ωB97M-V//ωB97X-D3(BJ) run on the gas-phase dissociative electron attachment e⁻ + GeH → Ge + H⁻ (remark: not checked against measurements; an atom's spin-orbit lowering may be too small) finished: thermodynamic energy threshold E_thr at 0 K = 2.04 eV
DFT-r2SCAN run on titanium segregated at the Ru(0001)∥Si-terminated 3C-SiC(111) coincidence interface, one impurity atom per 0.76 nm², near-coincidence match of 4:3 surface cells, in-plane rotation 30°, misfit accommodated by straining SiC 1.4% and 1.4% (remark: not checked against measurements; an idealized interface, with no sites tried inside the SiC) finished: E_seg at the most favorable segregation site, relative to a substitutional site in bulk Ru (negative if bound) = -0.95 eV
ωB97M-V/SMD//B3LYP-D4 with no outer waters run on NH2OH binding to [Mn(H2O)6]²⁺ in water (giving [Mn(NH2OH)(H2O)5]²⁺ + H2O), ligand, in any protonation state: hydroxylamine (remark: this method missed its lab check; the method's mean absolute error on like measurements is 8.1 log units) finished: log10 of the association constant at 25 °C = 0.2, ΔrG⦵(25 °C) = -1.2 kJ/mol
DFT-r2SCAN run on bixbyite In2O3 (Ia-3), vacancy of In next to interstitial H, charge -2, C1 symmetry, local vibrational mode: the 2nd highest of 3, a bend or wag of H across its bond to O finished: fraction of the mode's kinetic energy localized on the defect's H atom = 0.95, fraction of the mode's kinetic energy on one O atom 0.99 Å from the defect H atom = 0.04, vibration angle of the defect's H atom from a ⟨110⟩ direction = 4 degrees
DFT-r2SCAN run on monoclinic Ga2O3, N_O–Li_Ga, charge 0, at a 6-fold site of Ga and a 3-fold site of O, C1 symmetry, atom: the defect's N, with 1 O and 2 Ga as neighbours finished: largest principal self-force constant with all other atoms frozen = 35.2 eV/Å², on-site force constant along the intermediate principal axis (all other atoms fixed) = 22.1 eV/Å², self-force constant along the softest principal axis with the rest of the lattice frozen = 6.60 eV/Å²
DFT-r2SCAN run on a-Ga-Zn-O (cation ratio Ga:Zn = 1:5), O atom (bonded to 4 Zn; 3.91 Å from the defect) at interstitial H (charge +1; as a hydroxyl; nearest metals Zn at 2.4 Å, Zn at 2.5 Å, Zn at 2.5 Å, Zn at 2.6 Å and Zn at 2.6 Å) (remark: such values missed their lab check; a learned potential made the glass) finished: electric quadrupole coupling constant C_Q of the O-17 nucleus = -2.56 MHz, asymmetry ηQ of the quadrupole coupling tensor = 0.65
r2SCAN+rVV10 run on a-Si3N4 with an areal density of 4.3 per nm² for NH2 and 4.3 per nm² for NH, reaction [CH3O3S]* + Hf(NMe2)4 → NMe2* + [CH3O3S]Hf(NMe2)3 (Hf(NMe2)4 = tetrakis(dimethylamido)hafnium) at a full inhibitor layer of methanesulfonic acid (bound by MeSO3H + NH2* → CH3SO3* + NH3; 3.4 per nm²), surface cell area 1.16 nm² (remark: not checked against measurements; its edge-sharing tetrahedra may be unusually reactive; one patch of a glass that a learned potential made; the slab has a lower form) finished: energy of the adsorbed products relative to the separated reactants = -1.35 eV, reaction energy between isolated reactants and isolated products = -0.50 eV
B2GP-PLYP-D3(BJ)//ωB97X-D3(BJ) run on gas-phase dissociative ionization e⁻ + SiF(OMe)3 → SiF(OMe)2 + OCH3⁺ (rearranged) + 2 e⁻ (remark: not checked against measurements) finished: thermodynamic energy threshold E_thr at 0 K = 12.49 eV